{"compound": "rhombohedral BaTiO3", "system": "-0.8% uniaxial strain along [1-100]", "method": "HSE06 hybrid DFT", "theoretical band gap Eg [eV]": 3.66, "lab value": "unstrained BaTiO3 (perovskite, P4mm): band gap = 3.3 eV (approximate)"}
{"compound": "γ-CsSnBr3", "method": "HSE06 hybrid DFT", "theoretical band gap Eg [eV]": 3.19}
{"compound": "Te4 Ti1 Zr1", "space_group": "P2/m, monoclinic", "system": "+1.2% biaxial strain in the (100) plane", "method": "DFT-LDA", "theoretical band gap Eg [eV]": 0.00}
{"compound": "IrB", "space_group": "P-6m2", "method": "optB88-vdW", "theoretical band gap Eg [eV]": 0.00}